At the PBEsol+SOC level, SnAu (space group Pm$\bar{3}$m, no. 221) shows a D(E) averaged from about 0.2 eV below to about 0.2 eV above E$_F$ of 0.439 states/eV per atom and a mean Fermi velocity ⟨v$_F$⟩ of 12.13 10⁵ m/s.
At the PBEsol level, the (110) Ti$_4$MoNi surface (space group P4/mmm, no. 123) (film thickness 6.6 Å) shows a D(E) averaged from about 0.2 eV below to about 0.2 eV above E$_F$ of 1.382 states/eV per atom.
According to BEEF-vdW, the (101) Y$_2$ScTe$_2$ surface (space group P4/mbm, no. 127) (film thickness 12.4 Å) has a D(E) averaged from about 0.2 eV below to about 0.2 eV above E$_F$ of 1.091 states/eV per atom.
At the PBEsol level, the (10$\bar{1}$0) Sc$_3$RhCu$_2$ surface (space group P$\bar{3}$m1, no. 164) (film thickness 3.9 Å) shows a D(E) averaged from about 0.2 eV below to about 0.2 eV above E$_F$ of 1.073 states/eV per atom.
According to HSE06, the (001) surface of HfTi2Sb (space group Cmcm) (5.9 Å film) has a D(E) averaged from about 0.2 eV below to about 0.2 eV above E$_F$ of 0.771 states/eV per atom.
According to r2SCAN+SOC, Mg3AgCu2 (space group P4/mmm) has a D(E) averaged from about 0.2 eV below to about 0.2 eV above E$_F$ of 0.308 states/eV per atom.
At the r²SCAN level, the (100) Ti$_2$VGe$_2$ surface (space group P4/mbm, no. 127) (film thickness 6.5 Å) shows a D(E) averaged from about 0.2 eV below to about 0.2 eV above E$_F$ of 0.520 states/eV per atom, a spin polarization ratio near the Fermi energy of -36.54 % and a maximum atom-resolved spin moment of 2.230 Bohr magnetons.
At the r²SCAN level, the (10-11) surface of Ir4Rh (space group R-3m) (7.0 Å film) shows a D(E) averaged from about 0.2 eV below to about 0.2 eV above E$_F$ of 1.259 states/eV per atom.